Calculated properties

When hexagonal Ca9CdSiAs10 [#174] is calculated with r2SCAN+rVV10, the highest magnetic moment on any atom is 0.64 μ_B, the magnetisation μ0M is 0.04 T, the absolute spin polarisation at the Fermi level is 28 % and the energetic preference for ferromagnetism over the lowest-lying alternative ordering is 10 meV per magnetic atom.

We ran r2SCAN+U on triclinic LiGd7Cu15TaO32 [#1] (remark: the magnetic order is undecided) and found that its highest magnetic moment on any atom is 6.89 μ_B, its magnetisation μ0M is 0.82 T and its energetic preference for ferromagnetism over the lowest-lying alternative ordering is 0.0 meV per magnetic atom.

We ran r2SCAN+U on cubic NaCu3O4 [#223] and found that its highest magnetic moment on any atom is 0.47 μ_B, its magnetisation μ0M is 0.07 T, its absolute spin polarisation at the Fermi level is 47 % and its energetic preference for ferromagnetism over the lowest-lying alternative ordering is -19 meV per magnetic atom.

When monoclinic Gd2IrTe [#11] is calculated with r2SCAN+rVV10 (remark: the magnetic order is undecided), the highest magnetic moment on any atom is 7.11 μ_B, the magnetisation μ0M is 0.00 T, the absolute spin polarisation at the Fermi level is 0.00 % and the energetic preference for ferromagnetism over the lowest-lying alternative ordering is -1 meV per magnetic atom.